DFT results

DFT-PBEsol run on Ga2AlB2As5 (R3m, no. 160), Ge_Ga (site 2 of 2), 1 in 6 finished: substitution energy = 1.19 eV
DFT (LDA) run on CuZn2AlTe4 (I-42m), Sn substituting for Al, 1 in 5 (remark: doubtful: it includes the strain energy of another functional's geometry) finished: substitution energy = 1.64 eV